the 6-cation-layer free-standing (10$\bar{1}$0) slab of hexagonal wurtzite GaN (P63mc) (2×1 cell, with 2 H2O taken up on each face per 33 Å² cell) was studied in PBEsol on r2SCAN+rVV10 geometries (remark: the same calculation in r2SCAN+rVV10 missed its lab check), where its surface energy (mean of both faces, relative to the crystal and free H2O at 0 K) equals -0.49 J/m2 and its energy change from the bare film (per H2O taken up, negative if favorable) equals -2.336 eV. Within one-shot HSE06 on r2SCAN+rVV10 orbitals and geometries, a free-standing (101) film of 4 cation layers cut from anatase (I41/amd) TiO2 (at -2% biaxial strain, bare) (remark: not checked against measurements) is found to have a surface energy (mean of both faces, relative to the equally strained crystal) of 0.56 J/m2. Within RPBE//rev-vdW-DF2, the VAl$_{3}$ (103) surface (space group I4/mmm, No. 139) (outer planes as cut: Al/V/Al/Al at depths of 0.0/0.6/1.1/1.7 Å, axes: 3.8 × 3.8 × 8.3 Å) (remark: not checked against measurements) is found to have a surface energy (at mid-range chemical potentials) of 2.12 J/m2. a free-standing (011) film of 8 cation layers cut from polar orthorhombic (Pca21) HfO2 (polar axis c, 1×2 cell, with 1 × (O²⁻ added on the positive face and O²⁻ taken off on the negative face) per 74 Å² cell) was studied in PBEsol on r2SCAN+rVV10 geometries (remark: not checked against measurements), where its surface energy (mean of both faces) equals 1.61 J/m2, its energy relative to the bulk monoclinic (P21/c) phase equals 525.6 meV per cation, its energy of the crystal that it was cut from relative to the bulk monoclinic (P21/c) phase equals 60.0 meV per cation and its vacuum level at the polarization's positive face minus that at its negative face equals -0.21 eV. a slab model of the antipolar orthorhombic Pbca ZrO$_{2}$ (001) surface (free-standing, 6 cation layers) (indexed on a 10.1 × 5.3 × 5.1 Å cell, bare) was studied in one-shot HSE06 on r2SCAN+rVV10 orbitals and geometries (remark: not checked against measurements), where its surface energy (mean of both faces) equals 1.67 J/m2, its energy relative to the bulk monoclinic (P21/c) phase equals 515.3 meV per cation and its energy of the crystal that it was cut from relative to the bulk monoclinic (P21/c) phase equals 54.5 meV per cation. the WSi$_{2}$ (211) surface (space group I4/mmm, No. 139) (outer planes as cut: Si/W/Si/Si at depths of 0.0/0.5/1.0/1.4 Å, axes: 3.2 × 3.2 × 7.9 Å) was studied in rev-vdW-DF2 (remark: not checked against measurements), where its surface energy equals 2.54 J/m2. the IrAl (100) surface (space group Pm$\bar{3}$m, No. 221) (outer planes as cut: Al/Ir/Al/Ir at depths of 0.0/1.5/3.0/4.5 Å) was studied in rev-vdW-DF2 (remark: not checked against measurements), where its surface energy (at mid-range chemical potentials) equals 2.72 J/m2, its surface energy (Al-poor limit) equals 3.37 J/m2 and its surface energy (Al-rich limit) equals 2.06 J/m2. Within one-shot HSE06 on r2SCAN+rVV10 orbitals and geometries, a free-standing (010) film of 6 cation layers cut from antipolar orthorhombic (Pbca) Hf0.5Zr0.5O2 (indexed on a 10.0 × 5.2 × 5.1 Å cell, Hf and Zr in alternate planes, bare) (remark: not checked against measurements) is found to have a surface energy (mean of both faces) of 1.66 J/m2, an energy relative to the bulk monoclinic (P21/c) phase of 492.8 meV per cation and an energy of the crystal that it was cut from relative to the bulk monoclinic (P21/c) phase of 54.8 meV per cation. The Al-terminated (100) surface of NiAl (space group Pm$\bar{3}$m, No. 221) (unreconstructed) was studied in RPBE on rescaled PBEsol geometries (remark: not checked against measurements), where its surface energy (chemical potentials midway between the pure elements' limits) equals 1.89 J/m2. a free-standing α-PbO$_{2}$-type (Pbcn) SnO$_{2}$(100) slab with 10 cation layers (indexed on a 4.7 × 5.7 × 5.2 Å cell, bare) was studied in PBEsol on r2SCAN+rVV10 geometries (remark: not checked against measurements), where its surface energy (mean of both faces) equals 1.72 J/m2, its energy relative to the bulk rutile (P42/mnm) phase equals 363.3 meV per cation, its energy of the crystal that it was cut from relative to the bulk rutile (P42/mnm) phase equals 42.4 meV per cation and its magnitude of the difference between its faces' vacuum levels equals 0.00 eV. Within r2SCAN+rVV10//rev-vdW-DF2, the CuAl (111) surface (space group C2/m, No. 12) (outer planes as cut: Al2/Cu2/Al2/Cu at depths of 0.0/0.4/0.7/1.5 Å, axes: 12.1 × 4.1 × 6.9 Å) (remark: not checked against measurements) is found to have a surface energy (at mid-range chemical potentials) of 1.71 J/m2. the Al$_{3}$Ta (211) surface (space group I4/mmm, No. 139) (outer planes as cut: Al/Al/Ta/Al at depths of 0.0/0.4/0.8/1.3 Å, axes: 3.8 × 3.8 × 8.6 Å) was studied in rev-vdW-DF2 (remark: not checked against measurements), where its surface energy (at mid-range chemical potentials) equals 2.21 J/m2, its surface energy (Al-poor limit) equals 2.25 J/m2 and its surface energy (Al-rich limit) equals 2.17 J/m2. an unsupported (010) nanosheet of 5 cation layers taken from the θ polymorph of Al$_{2}$O$_{3}$ (C2/m) (indexed on a 11.8 × 2.9 × 5.6 Å cell, bare) was studied in LDA on r2SCAN+rVV10 geometries (remark: not checked against measurements; it may have no barrier to the lower form; only metastable), where its surface energy (mean of both faces) equals 2.38 J/m2, its energy relative to the bulk α (corundum, R-3c) phase equals 1078.8 meV per cation and its magnitude of the difference between its faces' vacuum levels equals 0.88 eV. the Ni$_{2}$Si (111) surface (space group Pnma, No. 62) (outer planes as cut: Ni/Ni/Ni/Ni at depths of 0.0/0.2/0.3/0.5 Å, axes: 5.0 × 3.7 × 7.0 Å) was studied in RPBE//rev-vdW-DF2 (remark: not checked against measurements), where its surface energy (at mid-range chemical potentials) equals 2.02 J/m2. Within HSE06 on r2SCAN+rVV10 geometries, the 3-cation-layer free-standing (0001) slab of hexagonal wurtzite ZnO (P63mc) (2×2 cell, with 2 × (F⁻ added on the positive face and H⁺ added on the negative face) per 36 Å² cell) (remark: not checked against measurements) is found to have a surface energy (mean of both faces, relative to the crystal and free HF at 0 K) of 0.27 J/m2 and an energy relative to the bulk wurtzite (P63mc) phase and free HF at 0 K of 101.3 meV per cation. Within optB88-vdW//rev-vdW-DF2, the (100) surface of NbAl3 (space group I4/mmm) (axes: 3.8 × 3.8 × 8.6 Å) (remark: not checked against measurements) is found to have a surface energy of 2.03 J/m2.